Zn substituting for Mg (site 1 of 2) in Mg3Sc9O2 [P-3m1, no. 164] (1 out of 6) was studied in DFT (r2SCAN), where its substitution energy equals -0.68 eV. Zn substituting for Cu (site 1 of 3) in Ag5Cu3 [P4mm, no. 99] (1 out of 12) was studied in DFT (PBEsol), where its substitution energy equals -0.41 eV. Within DFT (PBEsol), Bi substituting for Sn (4-fold site) in Sn2GeSi3N8 [R3m, no. 160] (1 out of 4) (remark: doubtful) is found to have a substitution energy of 2.99 eV. Within DFT (PBEsol), Pd substituting for Ir in MoIr3 [P6_3/mmc, no. 194] (1 out of 18) is found to have a substitution energy of 0.70 eV. Ag substituting for Pd in LaRhPdGa2 [I-4m2, no. 119] (1 out of 5) was studied in DFT (PBEsol), where its substitution energy equals 1.35 eV. Within r2SCAN+D3(BJ), Se substituting for Te in PtTe [R-3m, no. 166] (1 out of 26) is found to have a substitution energy of 0.14 eV. N substituting for B in Pt3B2 [R-3c, no. 167] (1 out of 16) was studied in DFT (r2SCAN), where its substitution energy equals 4.13 eV. Within SCAN, Ge substituting for Ga in Ga2AlAs3 [I-4m2, no. 119] ((001)-oriented, in-plane biaxial strain of -1.2%, 1 of 10 sites doped) (remark: doubtful: it includes the strain energy of another functional's geometry) is found to have a substitution energy of 1.65 eV.